Computed values

Ti<sub>2</sub>Mo<sub>2</sub>S<sub>5</sub>Te<sub>3</sub> (space group P3m1), neutral point defect V<sub>S</sub> (site 4 of 5), 36-atom supercell / rVV10 / density of states within about 0.4 eV of the Fermi energy 0.605 states/eV per atom
Y<sub>2</sub>PdGa (space group P4/mmm), point defect Si<sub>Ga</sub>, substitution level 1/8 / HSE / density of states within about 0.4 eV of the Fermi energy 0.443 states/eV per atom
Ru<sub>7</sub>Ir<sub>3</sub> (space group P-6m2), point defect Cu<sub>Ru</sub> (site 1 of 4), 4.76% Cu-doped / r²SCAN+rVV10 / density of states within about 0.4 eV of the Fermi energy 0.859 states/eV per atom
Pd<sub>6</sub>AgBi (space group P4/mmm) / r²SCAN / density of states within about 0.4 eV of the Fermi energy 0.716 states/eV per atom
Sc<sub>3</sub>Ni<sub>7</sub>B<sub>2</sub> (space group C2/m), point defect Ag<sub>Ni</sub> (site 3 of 3), substitution level 1/21 / r²SCAN / density of states within about 0.4 eV of the Fermi energy 0.565 states/eV per atom
Ni<sub>7</sub>Sn<sub>8</sub> (space group P2/m), neutral point defect V<sub>Sn</sub> (next to 5 Ni and 1 Sn), 30-atom supercell / r²SCAN+rVV10 / density of states within about 0.4 eV of the Fermi energy 0.463 states/eV per atom
FePd<sub>3</sub> (space group P6<sub>3</sub>/mmc) / HSE / density of states within about 0.4 eV of the Fermi energy 0.365 states/eV per atom / electron spin polarization in an energy window around E<sub>F</sub> -36.61 % / largest local magnetic moment (spin contribution) 3.796 μB; vs expt.: FePd3 (Cu3Au type, Pm-3m): ordered moment = 2.73 μB (for Fe, 300 K, neutron diffraction and magnetization)
Mg<sub>2</sub>Ga (space group P-62m), point defect Al<sub>Mg</sub> (next to 6 Ga and 6 Mg), substitution level 1/24 / r²SCAN / density of states within about 0.4 eV of the Fermi energy 0.394 states/eV per atom
WCr<sub>3</sub> (space group Fm-3m) / PBEsol+U (remark: doubtful) / density of states within about 0.4 eV of the Fermi energy 0.676 states/eV per atom
Mn<sub>3</sub>FeAl<sub>4</sub> (space group P4/mmm), point defect Ni<sub>Fe</sub>, substitution level 1/4 / r²SCAN (remark: doubtful) / density of states within about 0.4 eV of the Fermi energy 0.530 states/eV per atom / electron spin polarization in an energy window around E<sub>F</sub> -34.63 % / net spin magnetisation per cell 30.1 μB / largest local magnetic moment (spin contribution) 2.741 μB
NbRu<sub>3</sub>Ni<sub>2</sub>Al<sub>4</sub> (space group Amm2), neutral point defect V<sub>Nb</sub>, 40-atom supercell / vdW-DF-cx / density of states within about 0.4 eV of the Fermi energy 0.344 states/eV per atom
ZrPdAg (space group P4/nmm) / r²SCAN+SOC / density of states within about 0.4 eV of the Fermi energy 0.599 states/eV per atom
Sc<sub>9</sub>In<sub>3</sub>N<sub>2</sub> (space group P-3m1), point defect Bi<sub>In</sub> (site 2 of 2), substitution level 1/6 / HSE / density of states within about 0.4 eV of the Fermi energy 0.684 states/eV per atom
ZrTiPd (space group I4mm) / GGA-PBEsol / density of states within about 0.4 eV of the Fermi energy 0.788 states/eV per atom
Ba4ScNb3O12 (space group Im-3m), neutral Ba vacancy, 40-atom cell / HSE / density of states within about 0.4 eV of the Fermi energy 0.195 states/eV per atom
Pt<sub>3</sub>Ni<sub>7</sub> (space group Pmm2) / GGA-PBEsol / density of states within about 0.4 eV of the Fermi energy 1.503 states/eV per atom / electron spin polarization in an energy window around E<sub>F</sub> -48.05 % / largest local magnetic moment (spin contribution) 0.704 μB